When brittle cleavage on a (100) plane containing an interstitial carbon layer in molybdenum (Mo) in Im-3m, cubic (2.52 C per nm² or 1 per 4 primitive cells of the plane, neutral cell, cut between atomic planes 1.58 Å apart) is calculated with RPBE on rescaled r²SCAN geometries (remark: not checked against measurements; may be of another magnetic state), the segregation energy per C atom from the bulk to the relaxed fracture surface (negative for an embrittler) is -2.39 eV, the relative change in relaxed cleavage energy compared with the pristine crystal is -15.9 % and the Griffith work of fracture after relaxation (both fracture surfaces together) is 5.01 J/m^2.